At the r2SCAN level, PdCo6Au2In3 in P3m1, No. 156 shows a magnetic moment per atom of 0.92 Bohr magnetons per atom. At the HSE06 level, TiV2NbO8 in C222, No. 21 shows a magnetic moment per atom of 0.25 Bohr magnetons per atom.